Simulation summary

Crystal, Space group, Functional, Remark, Total magnetic moment per atom [μ_B/atom]
CoNbO₃, R-3, PBEsol, not the ground state, 0.40